Calculated properties

formula  case  functional  remark  ionisation potential from the bulk valence band maximum at the higher-vacuum-level face [eV]  ionization energy from the bulk VBM at the surface with the lower vacuum level [eV]
vacuum-separated HfO2 (112) slab containing 8 cation planes and constructed from the tetragonal structure (space group P42/nmc)  indexing cell 3.6 Å × 3.6 Å × 5.2 Å, HCl uptake of 3 per 36 Å² per side  r2SCAN+rVV10  the same calculation in HSE06 missed its lab check; it may have no barrier to the lower form; sensitive to the arrangement of H; only metastable; the k-mesh can miss a band edge  8.99  8.83